Computed values

compound; system; theory; remark; polarization estimated from nominal ionic charges [μC/cm2]
perovskite SrTiO3 with 4 Ba for Sr in 8 formula units; one quasi-random cell, (001) film at +1% biaxial strain, space group Ama2, pseudocubic axes a ≤ b; PBEsol; "not checked against measurements; for one orientation of the dopants; the cell is polar, so this may be a frozen ferroelectric's response; omits the quantum motion that keeps real SrTiO3 non-polar; includes local shifts around the defects"; 22.7